With transition-state theory on HSE06-D3(BJ)//r²SCAN+rVV10, we obtain for the reaction OMe* + MoCl5 → Cl* + MoCl4(OMe) on OCH₃-covered SiO₂(101) in the α-cristobalite phase with an areal density of 4.9 OCH₃/nm² (at a gas pressure of 10 Pa, in a 1.63 nm² simulation cell) (remark: not checked against measurements; with estimated vibrations) a log10 of the rate constant of desorption of the gaseous product in s⁻¹ (250 °C) of 12.7.